Calculated properties

substitutional nitrogen (N_O) with additional fluorine near the a-Al2O3/a-InGaZnO4 heterointerface, 6.5 Å into the amorphous InGaZnO4 from interface 1; hybrid DFT (HSE06) (remark: one site in one model; includes a wider rearrangement of the stack; its depth differs with its charge; not checked against measurements); EB, positive when bound, relative to interstitial F 6.3 Å deep in amorphous InGaZnO4, EF = E_CBM of amorphous InGaZnO4 0.30 eV